We ran DFT-LDA on a neutral silicon vacancy (VSi) (site 2 of 2) in trigonal TiMoSi2C4 [P3m1] (cell size N_atoms = 32) and found that its density of states N(E) averaged over approximately EF ± 0.4 eV is 0.264 states/eV per atom.
When hexagonal CaScB4 [P6/mmm] is calculated with DFT-LDA, the density of states N(E) averaged over approximately EF ± 0.4 eV is 0.257 states/eV per atom.
When Hf substituting for Zr in Zr2IrNi3Si4 [P-4m2] (1 in 8) is calculated with vdW-DF-cx, the density of states N(E) averaged over approximately EF ± 0.4 eV is 0.420 states/eV per atom.
We ran GGA-PBEsol on trigonal La3Se2S [P-3m1] and found that its density of states N(E) averaged over approximately EF ± 0.4 eV is 0.578 states/eV per atom.
We ran OFR2 on rutile VO2 [P42/mnm] and found that its density of states N(E) averaged over approximately EF ± 0.4 eV is 0.491 states/eV per atom, its spin polarization near the Fermi level is 95.56 % and its largest local spin magnetic moment μ_spin is 1.068 μ_B.
We ran BEEF-vdW on a titanium-for-hafnium substitution (Ti_Hf) (next to 6 N) in trigonal Hf2VCN2 [P3m1] (1 out of 8) (remark: doubtful: the cells may differ in a second way, such as a distortion that only some of them made, so their differences needn't come from the stated change) and found that its density of states N(E) averaged over approximately EF ± 0.4 eV is 0.371 states/eV per atom.
We ran DFT-LDA on a cadmium-for-copper substitution (CdCu) (next to 6 Ag and 6 Cu) in tetragonal Ag2Cu3 [P42/m] (1 out of 18) and found that its density of states N(E) averaged over approximately EF ± 0.4 eV is 0.277 states/eV per atom.
We ran r2SCAN meta-GGA on a neutral copper vacancy (VCu) (next to 9 Cu, 2 La and 1 Ni) in triclinic LaNiCu11 [P-1] (cell size N_atoms = 26) and found that its density of states N(E) averaged over approximately EF ± 0.4 eV is 0.381 states/eV per atom.
When a lutetium-for-yttrium substitution (LuY) (next to 12 Si) in hexagonal Y2RhSi3 [P63/mmc] (1 out of 8) is calculated with GGA-PBEsol, the density of states N(E) averaged over approximately EF ± 0.4 eV is 0.309 states/eV per atom.
When neutral magnesium on the copper site (MgCu) (site 1 of 3) in tetragonal Mg4RhCu3 [P4/mmm] (cell size N_atoms = 32) is calculated with HSE06 hybrid DFT, the density of states N(E) averaged over approximately EF ± 0.4 eV is 0.325 states/eV per atom.
When a neutral nickel vacancy (VNi) (site 4 of 4) in tetragonal Fe2Ni9Zn [P4/mmm] (cell size N_atoms = 48) is calculated with r2SCAN meta-GGA, the density of states N(E) averaged over approximately EF ± 0.4 eV is 0.617 states/eV per atom, the spin polarization near the Fermi level is -50.47 %, the total spin magnetic moment of the cell is 45.74 μ_B and the largest local spin magnetic moment μ_spin is 3.201 μ_B.
We ran HISS on monoclinic Zr2Ni4AlSb [C2/m] and found that its density of states N(E) averaged over approximately EF ± 0.4 eV is 0.369 states/eV per atom.